{"formula": "Al₄LaNaSi₄", "sg": "C2/m", "xc": "r²SCAN", "magnetization M [Bohr magnetons per atom]": 0.00}
{"formula": "Sc2(CN2)3", "sg": "R-3c", "xc": "r²SCAN", "magnetization M [Bohr magnetons per atom]": 0.00}
{"formula": "Pr₄Na₅Ge₄O₁₆F", "sg": "I4̄", "xc": "r²SCAN", "remark": "4f moments left out", "magnetization M [Bohr magnetons per atom]": 0.00}
{"formula": "MoV₅Si₂", "sg": "P4̄m2", "xc": "r²SCAN", "remark": "the magnetic order is undecided", "magnetization M [Bohr magnetons per atom]": 0.08}
{"formula": "CdSb₂", "sg": "Pna2₁", "xc": "r2SCAN+rVV10", "magnetization M [Bohr magnetons per atom]": 0.00}
{"formula": "ZrSnSi2Se6", "sg": "P312", "xc": "r2SCAN+rVV10", "magnetization M [Bohr magnetons per atom]": 0.00}
{"formula": "PdBa", "sg": "Fm3̄m", "xc": "r²SCAN", "magnetization M [Bohr magnetons per atom]": 0.00}
{"formula": "SnZnTl₂Te₄", "sg": "I4̄2m", "xc": "r2SCAN+rVV10", "magnetization M [Bohr magnetons per atom]": 0.00}
{"formula": "ScGaB₂O₆", "sg": "R3̄", "xc": "r²SCAN", "magnetization M [Bohr magnetons per atom]": 0.00}
{"formula": "RhInP", "sg": "F-43m", "xc": "r²SCAN", "magnetization M [Bohr magnetons per atom]": 0.00}
{"formula": "Cd₂SiAs₄", "sg": "I4̄", "xc": "r²SCAN", "magnetization M [Bohr magnetons per atom]": 0.00}
{"formula": "Pt₆AsS₁₁", "sg": "P2/m", "xc": "r²SCAN", "magnetization M [Bohr magnetons per atom]": 0.00}
{"formula": "Li₃BC₂", "sg": "P3̄m1", "xc": "vdW-DF-cx", "magnetization M [Bohr magnetons per atom]": 0.00}
{"formula": "ThZrGe2NbN7", "sg": "Cmm2", "xc": "HSE06", "magnetization M [Bohr magnetons per atom]": 0.00}
{"formula": "BeIr₂Ti", "sg": "Fm3̄m", "xc": "r²SCAN", "magnetization M [Bohr magnetons per atom]": 0.00}
{"formula": "Be₂ZnHgTe₄", "sg": "I4̄", "xc": "r2SCAN+rVV10", "magnetization M [Bohr magnetons per atom]": 0.00}
{"formula": "TaZr₃Sc₃N₈", "sg": "P2/m", "xc": "r²SCAN", "magnetization M [Bohr magnetons per atom]": 0.00}
{"formula": "scheelite-type SrMoO4", "sg": "I41/a", "xc": "HSE06", "magnetization M [Bohr magnetons per atom]": 0.00}
{"formula": "KMoS", "sg": "P63/m", "xc": "r²SCAN", "remark": "the magnetic order is undecided", "magnetization M [Bohr magnetons per atom]": 0.03}
{"formula": "Nb2VO3", "sg": "P4/mmm", "xc": "r2SCAN+U", "magnetization M [Bohr magnetons per atom]": 0.00}
{"formula": "GaPt₇", "sg": "Fm3̄m", "xc": "r²SCAN", "magnetization M [Bohr magnetons per atom]": 0.00}
{"formula": "FeTiB", "sg": "P6̄2m", "xc": "r²SCAN", "magnetization M [Bohr magnetons per atom]": 0.00}
{"formula": "Ti₂Mg₆ScC", "sg": "P3̄m1", "xc": "r²SCAN", "remark": "the magnetic order is undecided", "magnetization M [Bohr magnetons per atom]": 0.00}
{"formula": "CrSrF₄", "sg": "I4/mcm", "xc": "r2SCAN+U", "remark": "the magnetic order is undecided", "magnetization M [Bohr magnetons per atom]": 0.67}